| Formula | Space group | Theory | Shortest B-B distance [Å] | Shortest B-Pt distance [Å] | Shortest Pt-Pt distance [Å] |
|---|---|---|---|---|---|
| Pt2B | P63/mmc | rev-vdW-DF2 | 2.932 | 2.193 | 2.788 |